Calculated properties

Q: What does rev-vdW-DF2 give for O loss from adsorbed N2O to give N2* and O* on Ir(111) after preadsorption of 1.9 C5H5 per nm² (slab cell with a surface area of 1.61 nm²) (remark: this method missed its lab check on clean surfaces' barriers; the layer has a lower arrangement that the search missed; counts from the reactant's rearranged layer; the top may be too high, as its layer is in a higher form than the reactant's; the clean surface's cell may differ in width)?
A: The E_TS(covered) − E_TS(clean), both relative to the gas phase is -0.19 eV.

Q: What does RPBE//rev-vdW-DF2 give for the decomposition of Si2H6* to SiH3SiH2* + H* over Ni/Si-terminated NiSi(111) in the presence of preadsorbed atomic chlorine (6.9 atoms/nm²) (slab cell with a surface area of 1.16 nm²) (remark: the surface itself rearranges; it binds differently on the clean surface; the clean surface's value is doubtful)?
A: The E_TS(covered) − E_TS(clean), both relative to the gas phase is 0.60 eV.

Q: What does optB88-vdW//rev-vdW-DF2 give for the reaction MoCp2Cl2* → MoCpCl2* + (Cp)* on Mo(110) precovered with 9.1 NH per nm² (slab cell with a surface area of 1.75 nm²) (remark: the same calculation in rev-vdW-DF2 missed its lab check on clean surfaces' barriers; the layer has a lower arrangement that the search missed; the layer rearranges into a higher form than its reference, and a lower one may exist; the clean surface's value is doubtful; the clean surface was searched harder than the layer; only an estimate, as no saddle converged; it binds differently on the clean surface)?
A: The E_TS(covered) − E_TS(clean), both relative to the gas phase is 2.25 eV.

Q: What does RPBE//rev-vdW-DF2 give for the reaction Rh(cod)(Cp)* → Rh(Cp)* + cod* on Rh(111) precovered with 7.6 O per nm² (1.57 nm² cell, cod: 1,5-cyclooctadiene) (remark: the layer has a lower arrangement that the search missed; the saddle has no imaginary mode on a rigid slab; the search may have missed a lower arrangement of the layer; DFT didn't follow the whole path; the clean surface's value is doubtful)?
A: The E_TS(covered) − E_TS(clean), both relative to the gas phase is 0.42 eV.

Q: What does RPBE//rev-vdW-DF2 give for CH3CH(CH3)OH* → CH3CH(CH3)O* + H* on Ru(0001) with 3.1 Me-amd per nm² (1.59 nm² cell, Me-amd: N,N'-dimethylacetamidinate) (remark: it binds differently on the clean surface; the clean surface's cell may differ in width)?
A: The E_TS(covered) − E_TS(clean), both relative to the gas phase is 1.51 eV.

Q: What does RPBE//rev-vdW-DF2 give for the surface reaction SiH2Cl2* → SiHCl2* + H* over PtSi(011), Si-terminated, axes b < a < c, with a preadsorbed Cl density of 6.3 per nm² (slab cell with a surface area of 1.58 nm²) (remark: the surface itself rearranges; it binds differently on the clean surface)?
A: The E_TS(covered) − E_TS(clean), both relative to the gas phase is 1.45 eV.

Task: estimate the optB88-vdW//rev-vdW-DF2 result for the Si3H8* → SiH3SiH2* + SiH3* step on Si-terminated tetragonal-phase MoSi2(112) at a C6H6 pre-coverage of 1.8 nm⁻² (slab cell with a surface area of 1.65 nm²) (remark: the same calculation in rev-vdW-DF2 missed its lab check on clean surfaces' barriers; only an estimate, as no saddle converged; the clean surface's cell may differ in width).
Answer: E_TS(covered) − E_TS(clean), both relative to the gas phase 0.14 eV

Task: estimate the optB88-vdW//rev-vdW-DF2 result for the reaction Ru(acac)3* → Ru(CH3C(O)CC(CH3)O)(acac)2* + H* on Al-terminated RuAl(100) precovered with 14.9 Al per nm² (1.61 nm² cell, acac: acetylacetonate) (remark: the same calculation in rev-vdW-DF2 missed its lab check on clean surfaces' barriers; the barrier may be far too high, as the path may not begin at the reactant's lowest pose; the layer is metastable; the barrier may be too low, as DFT didn't follow the whole path; it binds differently on the clean surface).
Answer: E_TS(covered) − E_TS(clean), both relative to the gas phase -0.52 eV

Task: estimate the rev-vdW-DF2 result for TaI5* + H* → TaI4* + HI* on Si-terminated TaSi2(10-12) with a H precoverage of 13.8 per nm² (slab cell with a surface area of 1.53 nm²) (remark: this method missed its lab check on clean surfaces' barriers; the surface itself rearranges; the layer rearranges into a higher form than its reference, and a lower one may exist; the clean surface was searched harder than the layer; only an estimate, as no saddle converged; it binds differently on the clean surface; the clean surface's value is doubtful).
Answer: E_TS(covered) − E_TS(clean), both relative to the gas phase 1.34 eV

Q: What does RPBE//rev-vdW-DF2 give for dissociation of adsorbed Ta(CH3)3Cl2 into Ta(CH3)3Cl* and Cl* on Al-terminated Al3Ta(110) bearing 3.6 CH3CH(CH2)CH3 per nm² (slab cell with a surface area of 1.4 nm²) (remark: the barrier may be too high, as the path starts above the reactants' lowest state; the saddle has no imaginary mode on a rigid slab; the layer rearranges into a higher form than its reference, and a lower one may exist; it binds differently on the clean surface)?
A: The E_TS(covered) − E_TS(clean), both relative to the gas phase is 1.29 eV.

Task: estimate the r2SCAN+rVV10//rev-vdW-DF2 result for the reaction Si2H6* → 2 SiH3* on Si-terminated CoSi2(111) precovered with 0.7 iPr-dad per nm² (1.49 nm² cell, iPr-dad: 1,4-diisopropyl-1,4-diazabutadiene) (remark: the same calculation in rev-vdW-DF2 missed its lab check on clean surfaces' barriers; the clean surface's cell may differ in width).
Answer: E_TS(covered) − E_TS(clean), both relative to the gas phase -0.06 eV

Task: estimate the RPBE//rev-vdW-DF2 result for the reaction SiH3Cl* → SiH3* + Cl* on Si-terminated tetragonal WSi2(112) precovered with 9.6 CO per nm² (slab cell with a surface area of 1.24 nm²) (remark: the layer has a lower arrangement that the search missed; the surface itself rearranges; counts from the reactant's rearranged layer; the top may be too high, as its layer is in a higher form than the reactant's; the search may have missed a lower arrangement of the layer; may include a further rebuilding of the surface; the layer is metastable; it binds differently on the clean surface).
Answer: E_TS(covered) − E_TS(clean), both relative to the gas phase 1.99 eV

Task: estimate the rev-vdW-DF2 result for the reaction IrCl(CO)3* → Ir(CO)3* + Cl* on Si-terminated IrSi(011) (axes b < a < c) precovered with 7.6 CH3 per nm² (slab cell with a surface area of 1.57 nm²) (remark: this method missed its lab check on clean surfaces' barriers; the saddle has no imaginary mode on a rigid slab; the surface itself rearranges; the layer rearranges into a higher form than its reference, and a lower one may exist; it binds differently on the clean surface).
Answer: E_TS(covered) − E_TS(clean), both relative to the gas phase 3.08 eV